Calculated properties

C6H8N3S5Re [P-1, no. 2] by rVV10 -> bulk modulus 15 GPa
TaAl2O4 [Imma] by DFT-r2SCAN -> density of states within about 0.4 eV of the Fermi level 0.391 states/eV per atom